{"compound": "baddeleyite (zirconium(IV) oxide)", "system": "complex formed by a Cl atom occupying an O lattice site and a Ga atom occupying a Zr lattice site (ClO–GaZr), charge +1, spin 1/2, on the O site with 3 Zr at a mean 2.09 Å, about C1 symmetry, nucleus: Cl with 1 Ga at 2.34 Å and 2 Zr at 2.50 to 2.62 Å, part of the defect, 2.87 Å from the atom with the most spin", "method": "HSE06", "remark": "this charge is never the stable one; the isotropic part lacks core polarization; in a test radical the isotropic part was over 25% off the all-electron value", "³⁵Cl principal hyperfine coupling constant of smallest magnitude [MHz]": -0.36, "³⁵Cl principal hyperfine coupling constant of intermediate magnitude [MHz]": -0.53, "³⁵Cl HFC tensor principal component (largest in magnitude) [MHz]": 10.4}
{"compound": "4H-carborundum", "space_group": "#186", "system": "complex formed by a Cl atom occupying a C lattice site and a Ga atom occupying a Si lattice site (ClC–GaSi), 4H polytype, charge -1, spin 1/2, on the hexagonal site of C and the hexagonal site of Si, about C1 symmetry, nucleus: Cl with 2 Si at 2.15 to 2.45 Å and 1 Ga at 2.32 Å, part of the defect, 2.45 Å from the atom with the most spin", "method": "HSE06", "remark": "the isotropic part lacks core polarization; in a test radical the isotropic part was over 25% off the all-electron value", "³⁵Cl principal hyperfine coupling constant of smallest magnitude [MHz]": 15.2, "³⁵Cl principal hyperfine coupling constant of intermediate magnitude [MHz]": 15.8, "³⁵Cl HFC tensor principal component (largest in magnitude) [MHz]": 23.6}